Simulation summary

PBEsol predicts that rhombohedral Co9WTa2 (space group R3m) has a DOS near EF (about ±0.4 eV) of 0.973 states/eV per atom. PBE gives TaNbCN (space group C2) a DOS near EF (about ±0.4 eV) of 0.508 states/eV per atom and a ΔE relative to the Imm2 configuration of -0.199 meV atom⁻¹. rev-vdW-DF2 predicts that trigonal ordered Mo2Se0.5S0.5 (space group P3m1) has a DOS near EF (about ±0.4 eV) of 0.827 states/eV per atom. LDA predicts that trigonal ReSTe (space group P3m1) has a DOS near EF (about ±0.4 eV) of 0.707 states/eV per atom. PBEsol gives Nb2TiVO8 (space group Pmmm) (+3% biaxial strain in the (001) plane) a DOS near EF (about ±0.4 eV) of 0.535 states/eV per atom, a spin polarization ratio near the Fermi energy of 49.74 %, a largest single-site spin moment (m_max) of 1.526 μ_B, an energy difference ΔE with respect to the unstrained lattice of 28.94 meV atom⁻¹ and a mean in-plane normal stress in the tension-positive convention of 13.52 GPa. PBE predicts that trigonal ordered ReS0.5Se1.5 (space group P-3m1) has a DOS near EF (about ±0.4 eV) of 0.682 states/eV per atom. rSCAN gives monoclinic Bi2Ag (space group P21/m) a DOS near EF (about ±0.4 eV) of 0.378 states/eV per atom. r²SCAN gives monoclinic Ta3HfO8 (space group C2/m) (on the lattice of HfTi3O8) a DOS near EF (about ±0.4 eV) of 0.475 states/eV per atom.